rev-vdW-DF2 run on reaction Ir(MeCp)(chd)* → Ir(cyclo[CH2CHCHCHCHCH])(MeCp)* + H* on Ir(211) precovered with 7.7 NH per nm², 1.82 nm² cell, chd: 1,3-cyclohexadiene (remark: this method missed its lab check on clean surfaces' barriers; an adsorbate's ring lies on the surface, and has nearly left its metal; the barrier may be far too high, as the path may not begin at the reactant's lowest pose; the barrier may be too low, as DFT didn't follow the whole path; DFT didn't follow the whole path) finished: activation barrier from the adsorbed reactant = 1.64 eV
RPBE//rev-vdW-DF2 run on reaction Rh(C2H4)2(Cp)* → Rh(C2H4)2* + (Cp)* on Rh(111) precovered with 3.8 NH per nm², 1.57 nm² cell (remark: only an estimate, as no saddle converged; the reactant is unbound in this method, so this means little) finished: activation barrier from the adsorbed reactant = 1.06 eV
r2SCAN+rVV10//rev-vdW-DF2 run on the reaction Mo(PhEt)2* → Mo(cyclo[C(CHCH3)CHCHCHCHCH])(PhEt)* + H* on Mo(110) precovered with 4.6 NH per nm², 1.75 nm² cell, PhEt: ethylbenzene (remark: the same calculation in rev-vdW-DF2 missed its lab check on clean surfaces' barriers; the barrier may be far too high, as the path may not begin at the reactant's lowest pose) finished: activation barrier from the adsorbed reactant = 0.37 eV
optB88-vdW//rev-vdW-DF2 run on reaction MoH2Cp2* → MoHCp2* + H* on Si-terminated tetragonal MoSi2(112) precovered with 6.1 Cl per nm², 1.65 nm² cell (remark: the same calculation in rev-vdW-DF2 missed its lab check on clean surfaces' barriers; the surface itself rearranges; includes a transfer of charge that depends on the cell, and is probably overstated; the layer rearranges into a higher form than its reference, and a lower one may exist; the search may have missed a lower arrangement of the layer; may include a further rebuilding of the surface; getting through the layer probably has a higher barrier) finished: activation barrier from the adsorbed reactant = 0.54 eV